Computed values

amorphous InGaZnO4 (cooled at 3 K/ps), O atom (bonded to 2 In and 1 Zn; 3.02 Å from the defect) at interstitial H (charge +1; as a hydroxyl; nearest metals Ga at 2.5 Å, Ga at 2.6 Å, In at 2.6 Å, In at 2.7 Å and In at 2.7 Å) by DFT (r2SCAN) (remark: such values missed their lab check; a learned potential made the glass) => quadrupole coupling C_Q of ¹⁷O 4.38 MHz, field-gradient asymmetry η 0.45